Computed values

At the r2SCAN meta-GGA level, Mn3NiS6 (space group R-3) (remark: doubtful) shows a ρ of 4.035 g/cc, a mean nearest-neighbour (NN) spacing of 2.373 angstrom, a lattice constant a of 5.958 angstrom, a cell length c of 16.70 angstrom and an average distance from the Mn site to its 6 nearest neighbors of 2.399 angstrom. According to DFT (PBEsol), Nb3MoAl4 (space group Amm2) has a ρ of 6.079 g/cc and a mean nearest-neighbour (NN) spacing of 2.724 angstrom. According to r2SCAN meta-GGA, CuCNSe (space group P63mc) has a ρ of 3.579 g/cc, a mean nearest-neighbour (NN) spacing of 1.510 angstrom, a lattice constant a of 4.015 angstrom, a cell length c of 11.20 angstrom and a Se-site bond distance averaged over the first neighbor shell of 1.823 angstrom. At the r2SCAN meta-GGA level, SrPtAl (space group P213) shows a ρ of 6.794 g/cc, a mean nearest-neighbour (NN) spacing of 2.662 angstrom, a lattice constant a of 6.715 angstrom and an average distance from the Al site to its 3 nearest neighbors of 2.436 angstrom. At the r2SCAN meta-GGA level, Zr4Mg (space group C2/m) shows a ρ of 5.619 g/cc, a mean nearest-neighbour (NN) spacing of 3.103 angstrom, a lattice constant a of 10.92 angstrom, a lattice constant b of 3.242 angstrom, a cell length c of 7.824 angstrom and a β (conventional cell) of 123.8 deg. At the r²SCAN+D3(BJ) level, Bi6S2Te7 (space group C2/m) shows a ρ of 7.369 g/cc, a mean nearest-neighbour (NN) spacing of 2.961 angstrom, a lattice constant a of 20.88 angstrom, a lattice constant b of 4.314 angstrom, a cell length c of 14.26 angstrom and a β (conventional cell) of 129.1 deg. At the r2SCAN meta-GGA level, HfCu4Zn (space group F-43m) (-0.5% uniaxial strain along [110]) shows a ρ of 10.34 g/cc, a mean nearest-neighbour (NN) spacing of 2.546 angstrom, a shortest center-to-vertex distance in the Hf coordination polyhedron of 2.830 angstrom, a longest center-to-vertex distance in the Hf coordination polyhedron of 2.965 angstrom and an avg. transverse strain εT of 0.139 %. According to DFT (PBEsol), ErV2 (space group P6/mmm) has a ρ of 8.732 g/cc, a mean nearest-neighbour (NN) spacing of 2.704 angstrom, a lattice constant a of 4.529 angstrom, a cell length c of 2.882 angstrom and an average distance from the Er site to its 2 nearest neighbors of 2.882 angstrom.